First-principles data

MACE-MPA-0 (machine-learned potential) predicts that Ba2SnGe [Amm2, No. 38] (+2.25% equibiaxial strain in (001)) has a wavenumber of the lowest-lying optical phonon at the Brillouin zone centre (negative if imaginary) of 56.83 cm-1.

r2SCAN predicts that SnPbSi2CGe3 [Cm, No. 8] has a density of electronic states g(E) within roughly 0.2 eV on either side of the Fermi level of 0.071 states/eV per atom.

LDA gives V3SnN [Pm-3m, No. 221] a ΔE_f of -0.71 eV per atom.

r2SCAN+SOC predicts that Ti2SiC MAX phase has a ΔE_f of -0.90 eV per atom.

r2SCAN predicts that Rb2AgRhH6 [P-3m1, No. 164] (-1.5% equibiaxial strain in (0001)) (remark: without LO-TO splitting) has a highest phonon wavenumber at q = 0 (without LO–TO splitting) of 1834 cm-1.

PET-OMat-S (machine-learned potential) gives ZrTi2MoGe2 [P4mm] a C44 of 60.24 GPa, a Poisson's ratio from the Hill-averaged bulk and shear moduli of 0.323, an aggregate compressional wave velocity V_P of 5.490 km s⁻¹, a transverse acoustic velocity v_T in polycrystalline form of 2.809 km s⁻¹ and a Debye temperature from elastic constants of 365.6 K.

SCAN+rVV10 predicts that CaPdAg4 [F-43m, No. 216] (-1% equibiaxial strain in (111)) has a volume per atom of 18.6 Å³ per atom.

GW (G0W0@r2SCAN) gives InAl4P5 [Imm2, No. 44] ([100], [001] shear strain component = +6.75%) a calculated E_g^dir of 2.193 eV.

SOGGA predicts that W2RuPt [P4/mmm, No. 123] (remark: doubtful) has a density of electronic states g(E) within roughly 0.2 eV on either side of the Fermi level of 0.468 states/eV per atom.

r2SCAN gives ScIn2Al [P4/mmm, No. 123] (constrained to the YIn2Al lattice) (remark: doubtful) an average Fermi velocity of 5.983 10⁵ m/s.

HSE06 gives Pd2Au2Zn [I4/mmm, No. 139] a wavenumber of the lowest-lying optical phonon at the Brillouin zone centre (negative if imaginary) of 69.67 cm-1.

HSE03 predicts that Rh2MgIn [P4/mmm, No. 123] has a wavenumber of the lowest-lying optical phonon at the Brillouin zone centre (negative if imaginary) of 137.3 cm-1.